Calculations on a Hf atom (in Cl3Hf; bonded to 3 Cl, and to 3 O of the surface) of the adsorbed product of the step HfCl4 → HfCl3* + Cl* on siloxane-bridged α-quartz SiO<sub>2</sub>(0001), bare (coverage 0.70 per nm²) with PBEsol ΔSCF on r2SCAN+rVV10 geometries (remark: its lab check passed, but had no case like this; its calibration, in a metal, may not carry over; the product may have lower forms; less sure for a transition metal in a compound) yield a core-level Hf 4f7/2 binding energy (from the vacuum level of the adsorbate-free surface, calibrated to one measured line) of 22.64 eV.

With HSE06 ΔSCF on r2SCAN+rVV10 geometries, we obtain for a surface Hf atom (bonded to 6 O; 1.7 Å below the adsorbate-free surface's top heavy atom) beside reacted Hf(NMe2)4 (turned into C8H25HfN4 (with H from the slab, on N and O)) on aminated monoclinic HfO2(001), with 3.8 bridging NH2 and 3.8 bridging OH per nm² (coverage 0.95 per nm²) (remark: its lab check passed, but had no case like this; the surface is metastable, as it has a lower form; its calibration, in a metal, may not carry over; other products may be lower; less sure for a transition metal in a compound) a core-level Hf 4f7/2 binding energy (from the vacuum level of the adsorbate-free surface, calibrated to one measured line) of 20.34 eV.